Calculated properties

When HBr(ads) on hex. MoSi₂(101̄1) (Si-term.) is calculated with rev-vdW-DF2 (remark: this method missed its lab check on binding energies), the harmonic Gibbs free energy of adsorption at 10 Pa and 200 °C is 0.71 eV, the harmonic Gibbs free energy of adsorption at 10 Pa and 300 °C is 0.91 eV and the harmonic Gibbs free energy of adsorption at 10 Pa and 400 °C is 1.11 eV.
When cod adsorbed on Ru(0001) (cod: 1,5-cyclooctadiene) is calculated with optB88-vdW//rev-vdW-DF2 (remark: the same calculation in rev-vdW-DF2 missed its lab check on binding energies), the harmonic Gibbs free energy of adsorption at 10 Pa and 200 °C is -0.73 eV, the harmonic Gibbs free energy of adsorption at 10 Pa and 300 °C is -0.42 eV and the harmonic Gibbs free energy of adsorption at 10 Pa and 400 °C is -0.11 eV.
When Al(N(CH3)2)(CH3)2 adsorbed on Mo(111) is calculated with rev-vdW-DF2 (remark: this method missed its lab check on binding energies), the harmonic Gibbs free energy of adsorption at 10 Pa and 200 °C is -2.06 eV, the harmonic Gibbs free energy of adsorption at 10 Pa and 300 °C is -1.75 eV and the harmonic Gibbs free energy of adsorption at 10 Pa and 400 °C is -1.44 eV.
We ran r²SCAN+rVV10//rev-vdW-DF2 on HCHO adsorbed on the (010) surface of NiSi with mixed Ni/Si termination (lattice parameters b < a < c) (remark: the same calculation in rev-vdW-DF2 missed its lab check on binding energies) and found that its harmonic Gibbs free energy of adsorption at 10 Pa and 200 °C is -1.44 eV, its harmonic Gibbs free energy of adsorption at 10 Pa and 300 °C is -1.18 eV and its harmonic Gibbs free energy of adsorption at 10 Pa and 400 °C is -0.92 eV.
When the Ir(111) surface with adsorbed Ir(acac)(CO)₂ (acac: acetylacetonate) is calculated with r²SCAN+rVV10//rev-vdW-DF2 (remark: the same calculation in rev-vdW-DF2 missed its lab check on binding energies), the harmonic Gibbs free energy of adsorption at 10 Pa and 200 °C is -2.13 eV, the harmonic Gibbs free energy of adsorption at 10 Pa and 300 °C is -1.83 eV and the harmonic Gibbs free energy of adsorption at 10 Pa and 400 °C is -1.54 eV.
When the NH₃/W(110) adsorption system is calculated with rev-vdW-DF2 (remark: this method missed its lab check on binding energies), the harmonic Gibbs free energy of adsorption at 10 Pa and 200 °C is -0.07 eV, the harmonic Gibbs free energy of adsorption at 10 Pa and 300 °C is 0.14 eV and the harmonic Gibbs free energy of adsorption at 10 Pa and 400 °C is 0.36 eV.
We ran RPBE//rev-vdW-DF2 on SiF2 adsorbed on Si-terminated C49-TiSi2(021) (axes a < c < b) (remark: the same calculation in rev-vdW-DF2 missed its lab check on binding energies) and found that its harmonic Gibbs free energy of adsorption at 10 Pa and 200 °C is -0.22 eV, its harmonic Gibbs free energy of adsorption at 10 Pa and 300 °C is 0.04 eV and its harmonic Gibbs free energy of adsorption at 10 Pa and 400 °C is 0.29 eV.